Task: estimate the DFT-PBEsol result for tetragonal RhCo3Ni2Ga6 (No. 139).
Answer: volume 12.0 Å³/atom

Q: What does DFT (LDA) give for ZnNiN (P4/mmm) (remark: doubtful: it includes the strain energy of another functional's geometry)?
A: The formation energy is 0.06 eV/atom.

Q: What does BEEF-vdW give for Ni2AlIn (Pmma) (+1.2% shear strain between [010] and [100])?
A: The electronic DOS in a window of about ±0.4 eV centered on the Fermi energy is 0.473 states/eV per atom.

Task: estimate the DFT-PBEsol result for monoclinic PdSi2 (No. 12).
Answer: volume 15.4 Å³/atom

Q: What does DFT-PBEsol give for Ni2TeSe6 (P-31m)?
A: The lowest ω_opt(Γ) (< 0 if imaginary) is 56.33 1/cm.

Q: What does ωB97X give for orthorhombic Sr3GeH2 (No. 63) (constrained to the Sr3PbH2 lattice)?
A: The calculated smallest valence-to-conduction band gap at the same k-point is 3.979 eV.

Q: What does PET-OMAD-S (machine-learned potential) give for tetragonal LiCdBN2 (No. 119)?
A: The formation energy is -0.45 eV/atom.

Q: What does evGW0@r²SCAN give for orthorhombic Ga4AlInN6 (No. 65)?
A: The calculated smallest valence-to-conduction band gap at the same k-point is 2.480 eV.

Task: estimate the MACE-MPA-0+D3(BJ) (machine-learned potential) result for rhombohedral Ag3AsO3 (No. 161) (+0.75% (0001) biaxial strain).
Answer: strain energy 0.476 meV atom⁻¹ and direction-averaged in-plane stress σ_ip (positive for tension) 0.700 GPa

Task: estimate the DFT-HSE06 result for triclinic Cu2Ga4S6IBr (No. 1) (6 GPa).
Answer: cell parameter a 6.349 Å, unit cell dimension b 7.249 Å, unit-cell edge length c 7.443 Å, mass per unit volume 4.728 g/cm³, mean nearest-neighbour distance 2.264 Å and shortest Ga nearest-neighbour distance 2.230 Å

Q: What does r²SCAN+D3(BJ) give for C12H12F4CuN2 (P-1) (remark: doubtful: two programs disagree under rVV10)?
A: The calculated band gap is 1.71 eV.

Task: estimate the BEEF-vdW result for Ag7Cu (Fm-3m).
Answer: polycrystalline Poisson's ratio ν (Hill average) 0.320, longitudinal wave velocity of the polycrystalline aggregate 3.609 km s⁻¹, aggregate shear-wave velocity V_S 1.857 km s⁻¹ and θ_D from elastic constants 236.8 K

Q: What does DFT-PBEsol give for monoclinic Na5NpO6 (No. 12) (+1.5% (100) biaxial strain)?
A: The low-frequency dielectric constant is 13.8.

Task: estimate the SevenNet-0 (machine-learned potential) result for cubic V6SnSb (No. 200).
Answer: formation energy -0.10 eV/atom

Q: What does MACE-MPA-0 (machine-learned potential) give for Mg6PbO8 (Fm-3m)?
A: The bulk modulus K is 120 GPa.

Task: estimate the DFT-r2SCAN result for trigonal Zn2Hg4SSe5 (No. 156).
Answer: calculated band gap 0.00 eV

Task: estimate the rVV10 result for orthorhombic carbon ditelluride (CTe2) (No. 64) (4 GPa).
Answer: electronic DOS in a window of about ±0.2 eV centered on the Fermi energy 0.171 states/eV per atom

Task: estimate the PET-OMAD-S (machine-learned potential) result for tetragonal Sc4PdAg3 (No. 123).
Answer: lowest ω_opt(Γ) (< 0 if imaginary) 60.96 1/cm

Q: What does DFT-HSE06 give for orthorhombic TiCo6Si5 (No. 65)?
A: The volume is 10.9 Å³/atom.

Q: What does DFT-r2SCAN give for tetragonal NbPt2Co (No. 123)?
A: The θ_D from elastic constants is 394.8 K.

Q: What does DFT-PBEsol give for monoclinic GaFeTa2O8 (No. 8)?
A: The volume is 12.6 Å³/atom.

Task: estimate the HSE06+D3(BJ) result for triclinic C30H32N2O2 (No. 2) (2 GPa) (remark: doubtful: the cell isn't fully relaxed).
Answer: calculated band gap 1.36 eV

Q: What does DFT-r2SCAN give for cubic Cs2NaNF6 (No. 225) (9 GPa) (remark: doubtful)?
A: The hole conductivity effective mass (directional harmonic mean) is 6.460 m_0.

Task: estimate the MACE-MPA-0 (machine-learned potential) result for monoclinic Cd2HgO3 (No. 12).
Answer: volume 14.1 Å³/atom

Q: What does HSE12s give for tetragonal Sc4ZrAg5 (No. 123)?
A: The calculated band gap is 0.00 eV.

Q: What does DFT-PBEsol give for Mn4GaGe3 (R3) (+1.2% biaxial strain in the (10-10) plane)?
A: The magnetization M is 0.85 μB per atom.

Q: What does DFT-r2SCAN give for tetragonal SrIrNiBiSb (No. 129)?
A: The mass per unit volume is 10.10 g/cm³, the mean nearest-neighbour distance is 2.745 Å, the cell parameter a is 4.541 Å, the unit-cell edge length c is 10.68 Å and the average distance from the Ir site to its 4 nearest neighbors is 2.687 Å.

Task: estimate the DFT-PBEsol result for cubic MoMnCoZn (No. 216).
Answer: volume 12.1 Å³/atom

Q: What does DFT-HSE06 give for RbNa2VO4 (I-42m) (on the lattice of KNa2VO4)?
A: The mean nearest-neighbour distance is 1.994 Å and the average distance from the Rb site to its 8 nearest neighbors is 2.958 Å.

Q: What does DFT (LDA) give for a sheet of InSbSiTe4 (on the lattice of InSbGeTe4) (remark: doubtful)?
A: The electron affinity (EA) is 4.60 eV.

Task: estimate the HSE06+D3 result for carbon dioxide-III (2 GPa).
Answer: calculated band gap 8.49 eV

Q: What does DFT-r2SCAN give for tetragonal Mg2ZnS2Se (No. 107)?
A: The volume is 18.1 Å³/atom.